substitutional P on the Si site with added H near the SiO2/4H-SiC{0001} interface, in the 4H-SiC, 0.8 Å away from interface 1 with SiO2, Si face (0001) / r2SCAN meta-GGA (remark: one site in one model; its depth differs with its charge; not checked against measurements) / hydrogen binding energy (positive when bound, relative to the free atom) for a charge-conserving reaction at q = 0: 2.88 eV / H removal energy referenced to the free atom at EF = Ev + Eg of 4H-SiC (positive if bound): 2.35 eV
V_O + H near the interface of m-HfO2(001) on amorphous SiO2, interface 2, 0.5 Å deep in the monoclinic HfO2 / HISS (remark: one site in one model; includes a wider rearrangement of the stack; not checked against measurements) / hydrogen binding energy (positive when bound, relative to the free atom) for a charge-conserving reaction at q = +1: 3.50 eV / binding energy (positive if bound) relative to a free H atom (Fermi level at mid-gap of monoclinic HfO2): 2.97 eV
an O vacancy with added H near the interface of amorphous La2O3 on amorphous SiO2, 1.6 Å into the amorphous SiO2 from interface 1 / r2SCAN meta-GGA (remark: one site in one model; not checked against measurements) / hydrogen binding energy (positive when bound, relative to the free atom) for a charge-conserving reaction at q = 0: 1.33 eV / binding energy with respect to atomic H (positive = exothermic binding) at EF = EC of amorphous La2O3: 2.87 eV
an O vacancy with added H near the interface of Al2O3 on Ga-terminated GaAs(001), 0.1 Å into the amorphous Al2O3 from interface 1, the upper cation-terminated (001) face of GaAs against Al2O3 / r2SCAN meta-GGA (remark: one site in one model; not checked against measurements) / hydrogen binding energy (positive when bound, relative to the free atom) for a charge-conserving reaction at q = -1: 2.99 eV
As on Ga's site with added H near the interface of Al2O3 on As-terminated In0.5Ga0.5As(001), 5.5 Å into the In0.5Ga0.5As from its upper (001) interface with Al2O3, arsenic-terminated (interface 1) / HSE06 hybrid DFT (remark: one site in one model; the passivant doesn't stay bonded at the defect; not checked against measurements) / hydrogen binding energy (positive when bound, relative to the free atom) for a charge-conserving reaction at q = +1: 2.05 eV / binding energy (BE) relative to gas-phase atomic H (EF − E_VBM = 0 in In0.5Ga0.5As, positive means bound): 1.98 eV / energy released on binding a free H atom with the Fermi level in the middle of the In0.5Ga0.5As band gap: 2.02 eV / binding energy relative to an isolated H atom with the Fermi level at the conduction band minimum of In0.5Ga0.5As (positive = bound): 1.76 eV
V_N + H near the Al2O3/GaN(0001) interface, depth 4.1 Å in the GaN, Ga-polar (0001) face against Al2O3, interface 1 / HISS (remark: one site in one model; not checked against measurements) / hydrogen binding energy (positive when bound, relative to the free atom) for a charge-conserving reaction at q = +1: 1.41 eV / hydrogen binding energy (positive when bound, relative to the free atom) for a charge-conserving reaction at q = 0: 2.45 eV / binding energy relative to an isolated H atom with the Fermi level at the conduction band minimum of GaN (positive = bound): 1.94 eV
oxygen vacancy with incorporated hydrogen near the interface of amorphous SiO2 on amorphous InGaZnO4, model 2, d_int = 5.7 Å (in a-SiO2, from interface #1) / HISS (remark: one site in one model; a nearby site is lower; a lower state of another sort isn't counted; not checked against measurements) / hydrogen binding energy (positive when bound, relative to the free atom) for a charge-conserving reaction at q = 0: 1.13 eV / binding energy with respect to atomic H (positive = exothermic binding) at EF = EC of amorphous InGaZnO4: 1.33 eV
V_O with added H near the a-HfO2/a-In2O3 interface, d_int = 0.6 Å (in a-In2O3, from interface #1) / HSE06 hybrid DFT (remark: one site in one model; includes a wider rearrangement of the stack; a lower structure may be missing; the passivant doesn't stay bonded at the defect; its depth differs with its charge; not checked against measurements) / hydrogen binding energy (positive when bound, relative to the free atom) for a charge-conserving reaction at q = +2: 1.94 eV / binding energy of H relative to a free H atom (positive if bound), Fermi level at the VBM of amorphous In2O3: 5.42 eV / energy required to remove the H atom to a free atom, with the Fermi level at midgap of amorphous In2O3: 4.40 eV / binding energy with respect to atomic H (positive = exothermic binding) at EF = EC of amorphous In2O3: 3.38 eV